Compound & Space group & Theory & Remark & Result \\
\hline
tetragonal CuBi$_{2}$AgO$_{2}$Se$_{2}$ & P$\bar{4}$m2 & r²SCAN & has imaginary modes & min. phonon freq. (imag. as negative) -46 cm-1; high-frequency edge of the phonon DOS 492 cm-1; maximum ω$_{LO}$(Γ) 491 cm-1 \\
orthorhombic MnCl$_{2}$·H$_{2}$O & Pnma & r²SCAN+U+rVV10 & has imaginary modes & min. phonon freq. (imag. as negative) -31 cm-1; high-frequency edge of the phonon DOS 3673 cm-1; maximum ω$_{LO}$(Γ) 3673 cm-1 \\
orthorhombic Ba$_{3}$O & Cmme & r²SCAN+rVV10 & has imaginary modes & min. phonon freq. (imag. as negative) -20 cm-1; high-frequency edge of the phonon DOS 411 cm-1 \\
CaHf2F11 & Ibam & r²SCAN & has imaginary modes & min. phonon freq. (imag. as negative) -74 cm-1 \\
tetragonal Mg$_{3}$Na$_{4}$H$_{10}$ & I4/mmm & r²SCAN & has imaginary modes & min. phonon freq. (imag. as negative) -414 cm-1; high-frequency edge of the phonon DOS 1641 cm-1; maximum ω$_{LO}$(Γ) 1559 cm-1 \\
cubic Pb$_{2}$NaIO$_{6}$ & Fm$\bar{3}$m & r²SCAN & has imaginary modes & min. phonon freq. (imag. as negative) -148 cm-1; high-frequency edge of the phonon DOS 760 cm-1 \\
cubic Ag$_{3}$KS$_{2}$ & Fd$\bar{3}$m & r²SCAN & has imaginary modes & min. phonon freq. (imag. as negative) -19 cm-1; high-frequency edge of the phonon DOS 318 cm-1; maximum ω$_{LO}$(Γ) 318 cm-1 \\
trigonal V$_{2}$ErK$_{3}$O$_{8}$ & P$\bar{3}$m1 & r²SCAN & has imaginary modes & min. phonon freq. (imag. as negative) -49 cm-1; high-frequency edge of the phonon DOS 1012 cm-1; maximum ω$_{LO}$(Γ) 1011 cm-1 \\
monoclinic CoCaTeO$_{5}$ & C2/c & r²SCAN+U & has imaginary modes & min. phonon freq. (imag. as negative) -50 cm-1; high-frequency edge of the phonon DOS 789 cm-1 \\
langasite-type Pb$_{3}$Mn$_{3}$TeO$_{14}$P$_{2}$ & - & r²SCAN+U & has imaginary modes & min. phonon freq. (imag. as negative) -14 cm-1; high-frequency edge of the phonon DOS 1105 cm-1; maximum ω$_{LO}$(Γ) 1095 cm-1 \\
cubic BiRbCs$_{2}$F$_{6}$ & Fm$\bar{3}$m & r²SCAN & has imaginary modes & min. phonon freq. (imag. as negative) -77 cm-1; high-frequency edge of the phonon DOS 469 cm-1 \\
rhombohedral SnNa$_{8}$Si$_{6}$O$_{18}$ & R$\bar{3}$m & r²SCAN & has imaginary modes & min. phonon freq. (imag. as negative) -98 cm-1; high-frequency edge of the phonon DOS 1182 cm-1; maximum ω$_{LO}$(Γ) 1182 cm-1 \\